Simulation summary

Crystal	Case	Theory	Remark	Result
Mo(NH₃)Cl₂* on the Mo/N-terminated β-Mo₂N(001) surface	-	optB88-vdW//rev-vdW-DF2	the same calculation in rev-vdW-DF2 missed its lab check	formation energy (against Mo(s), HCl(g), NH3(g) and H2(g)) -4.13 eV
O adatom on Ru(0001) already carrying 7.9 CO species/nm²	simulation cell of 1.02 nm² in the surface plane	RPBE//rev-vdW-DF2	the same calculation in rev-vdW-DF2 missed its lab check on clean surfaces	formation energy (against H2O(g) and H2(g)) 0.68 eV; change in adsorption energy from the clean surface (positive if weaker) 0.86 eV
SiH₂ bound to the Si-terminated (210) face of TiSi (unit cell with b < c < a)	-	r2SCAN+rVV10//rev-vdW-DF2	the same calculation in rev-vdW-DF2 missed its lab check	formation energy (against SiH4(g) and H2(g)) -0.62 eV
interstitial F in amorphous Ga-Zn oxide (Ga:Zn = 1:5)	at a site where it rests at charge -1 as a fluoride ion, with F bonded to Zn at 1.98 Å, Zn at 2.05 Å, Fermi level at the conduction band minimum, against ½F2	DFT-r2SCAN	a learned potential made the glass; not checked against measurements; one site in one model	formation energy (charge -1) -3.50 eV
AlBrI(ads) on Al₃Ta(110) with Al termination	-	RPBE//rev-vdW-DF2	the same calculation in rev-vdW-DF2 missed its lab check	formation energy (against Al(s), HBr(g), HI(g) and H2(g)) -2.70 eV
substitutional nitrogen impurity (N_O) in amorphous In-Ga-Zn-O of composition In:Ga:Zn = 2:2:1	on O site, pre-defect bond distances to Ga/In/In = 1.86/2.09/2.23 Å, EC − EF = 0, w.r.t. ½N₂ and ½O₂	HISS	a learned potential made the glass; not checked against measurements, and a related check on crystals missed; one site in one model	formation energy (charge -1) 3.61 eV
one added water molecule (whole or as two hydroxyls) in amorphous In-Zn oxide (In:Zn = 1:1)	at a site beside a void where it rests at charge 0 as two hydroxyls, with O bonded to Zn at 1.96 Å, In at 2.11 Å, and O bonded to In at 2.22 Å, In at 2.23 Å, In at 2.55 Å, Fermi level at the conduction band minimum, against water vapour	HISS	a learned potential made the glass; not checked against measurements, and a related check on crystals missed; without dispersion; one site in one model	formation energy (charge 0) -1.33 eV
N on O's site in amorphous In-Zn oxide (In:Zn = 1:2)	at an O site originally bonded to Zn at 1.96 Å, Zn at 2.03 Å, In at 2.06 Å, In at 2.46 Å, Fermi level at the conduction band minimum, against ½N2 and ½O2	HISS	a learned potential made the glass; not checked against measurements, and a related check on crystals missed; one site in one model	formation energy (charge +1) 5.56 eV; formation energy (charge -1) 3.72 eV
substitutional Ga on an Hf site near the amorphous HfO₂/amorphous InGaZn₄O₇ interface	0.7 Å into the amorphous HfO2 from interface 1, at a site bonded to 5 O, Fermi level at the VBM of amorphous InGaZn4O7, against α-Ga and hcp Hf	DFT-r2SCAN	one site in one model; not checked against measurements	formation energy (charge +1) 5.99 eV; formation energy (charge 0) 6.34 eV; formation energy (charge -1) 6.64 eV
CH3N(CH2)CH2CN(CH)CH3 adsorbed on Al/Co-terminated CoAl(110)	-	r2SCAN+rVV10//rev-vdW-DF2	the same calculation in rev-vdW-DF2 missed its lab check; the slab's lower magnetic state isn't used	formation energy (against CH4(g), NH3(g) and H2(g)) 6.49 eV
CCHCHCCCHO adsorbed on Rh(211)	-	r2SCAN+rVV10//rev-vdW-DF2	the same calculation in rev-vdW-DF2 missed its lab check; the slab's lower magnetic state isn't used	formation energy (against CH4(g), H2O(g) and H2(g)) 6.69 eV
interstitial O₂ molecule in 4:2:3 amorphous In-Ga-Zn oxide (ratio In:Ga:Zn)	at a site beside a void where it rests at charge 0 as a triplet O2 molecule, with O bonded to Zn at 2.35 Å, and O bonded to Zn at 2.41 Å, Fermi level at the conduction band minimum, against O2 gas	DD-PBE0	a learned potential made the glass; not checked against measurements, and a related check on crystals missed; without dispersion; one site in one model	formation energy (charge 0) 1.50 eV; formation energy (charge -1) 0.66 eV; formation energy (charge -2) 0.54 eV
H interstitial near the amorphous Al₂O₃/amorphous SiO₂ interface	within amorphous Al₂O₃, 2.5 Å off interface 2, attached to 1 O in charge state q = +1, to 2 Al in charge state q = -1, electron chemical potential at the VBM of a-Al₂O₃, H₂ molecules as reference	DFT-HSE06	one site in one model; its depth differs with its charge; not checked against measurements	formation energy (charge +1) -2.73 eV
Co(tmeda)Cl adsorbed on Co/Si-terminated CoSi(100) precovered with 16.6 Si per nm²	1.56 nm² cell, tmeda: tetramethylethylenediamine	r2SCAN+rVV10//rev-vdW-DF2	the same calculation in rev-vdW-DF2 missed its lab check on clean surfaces; an adsorbed state may be short-lived; the slab's lower magnetic state isn't used	formation energy (against Co(s), CH4(g), NH3(g), HCl(g) and H2(g)) 3.47 eV
ring-C6 adsorbed on Si-terminated NiSi2(111)	ring-C6: a ring of bare carbon atoms	rev-vdW-DF2	this method missed its lab check; the surface itself rearranges	formation energy (against CH4(g) and H2(g)) 13.80 eV
CH₃NHC/RhSi(011) (MnP-type, Si-terminated, axes b < a < c)	-	r2SCAN+rVV10//rev-vdW-DF2	the same calculation in rev-vdW-DF2 missed its lab check	formation energy (against CH4(g), NH3(g) and H2(g)) 2.88 eV